Calculated properties

Q: What does r²SCAN+rVV10 give for BPBr6 in Pnma?
A: The average B Bader charge is 1.48 e, the average P Bader charge is 0.84 e and the average Br Bader charge is -0.39 e.

Q: What does r2SCAN give for Ba4SrCa8 in R-3m?
A: The average Ba Bader charge is 0.53 e, the average Sr Bader charge is 0.88 e and the average Ca Bader charge is -0.36 e.

Task: estimate the r2SCAN result for ScAl$_{3}$Ge$_{3}$ in R-3.
Answer: average Sc Bader charge 1.60 e, average Al Bader charge 1.77 e and average Ge Bader charge -2.31 e

Task: estimate the r²SCAN+U+rVV10 result for CrBrCl$_{2}$ in C2/m.
Answer: average Cr Bader charge 1.60 e, average Br Bader charge -0.46 e and average Cl Bader charge -0.57 e